Computed values

The reaction [C3H4F3S]* + HfCl4 → Cl* + [C3H4F3S]HfCl3 at a full inhibitor layer of CF3C2H4SH (bound by CF3C2H4SH + OH* → C3H4SF3* + H2O; 3.3 per nm²) on amorphous HfO2 surface bearing 6.7 OH groups per nm² (1.19 nm² supercell, gas pressure 10 Pa) was studied in transition-state theory on rev-vdW-DF2//r2SCAN+rVV10 (remark: not checked against measurements; from a constrained structure, not a true saddle; one patch of a glass that a learned potential made; the constraint may raise the top; the products lie above the transition state; with estimated vibrations), where its log10 of the rate constant from the adsorbed state in s⁻¹ at 250 °C equals 5.5.
H2 adsorbed on a full inhibitor layer of 1,3-dimethylimidazol-2-ylidene (bound by IMe → C5H7N2* + ½ H2; 3.4 per nm²) on W (110), bare (1.48 nm² supercell) was studied in r2SCAN+rVV10, where its shortest distance from the molecule's H to the surface's C equals 3.03 angstrom and its adsorbate net charge from Bader analysis equals -0.01 e.